Computed values

## Mo(CH₃NCH₂) adsorbed on the Si-terminated Mo₃Si(110) surface
rev-vdW-DF2 results
longest C-N bond length within the adsorbate: 1.47 Å

## InGaZnO₄ (amorphous, low density, 5.24 g/cm³), In atom (bonded to 5 O at 2.08 to 2.17 Å), sample 1, generated by quenching, no defect introduced
r2SCAN results
remark: such values missed their lab check, which had only other elements; a learned potential made the glass
quadrupole coupling C_Q of ¹¹⁵In: -209 MHz
field-gradient asymmetry η: 0.78

## an isolated pair of neutral Lu and Au atoms, lowest electronic state found, head-on collision, by centre-of-mass energy
scalar-relativistic r2SCAN results
remark: not checked against measurements
distance of closest approach (at 1000 eV): 0.764 Å
distance of closest approach (at 3000 eV): 0.581 Å

## otherwise clean adatom-terminated Si(111)(2×2), reaction H* + H* → H2(g) (recombinative desorption) at an adatom and the nearest rest atom (Si-H and Si-H), 1.54 nm² supercell
RPBE//r2SCAN+rVV10 results
remark: not checked against measurements
reaction energy (to the separated products): 1.38 eV
reaction energy (to the adsorbed products, before desorption): 1.38 eV
desorption energy of the gaseous product: 0.00 eV

## CH₃CHCHC* → CH₂CHCHC* + H* on the Si-terminated CoSi₂(111) surface
optB88-vdW//rev-vdW-DF2 results
remark: not checked against measurements
reaction energy (each species adsorbed separately): 0.37 eV

## isolated system of one neutral bromine atom and one neutral technetium atom, state: lowest found, ratio: interaction energy / unscreened nuclear repulsion energy
scalar-relativistic r2SCAN results
remark: not checked against measurements
screening function (0.7 Å apart): 0.0231
screening function (0.8 Å apart): 0.0164
screening function (0.9 Å apart): 0.0118

## clean W(110), C atom (bonded to H and 2 N, and to 2 W of the surface) of intact adsorbed 1,2,4-triazole, adsorbed at a surface density of 0.88 × 10¹⁴ per cm²
r2SCAN ΔSCF on r2SCAN+rVV10 geometries results
remark: its lab check passed, but had no case like this
core-level C 1s binding energy (from the Fermi level, calibrated to one measured line): 285.95 eV

## the sublimation 1/4 Ta4Cl16F4(s) → TaCl4F(g), molecular crystal, space group I-4, 1 formula unit per primitive cell
r2SCAN-D4//rev-vdW-DF2 results
remark: the same calculation in rev-vdW-DF2 missed its lab check on differences between like compounds
static sublimation energy (no vibrations): 88.1 kJ/mol
sublimation enthalpy at 298 K: 83.5 kJ/mol